Simulation summary

compound	symmetry	method	remark	formation energy [eV/atom]
Ti3Te2	I4/mmm	vdW-DF2	-	-0.41
BaRh2In5	Immm	HSE	doubtful: it includes the strain energy of another functional's geometry	-0.56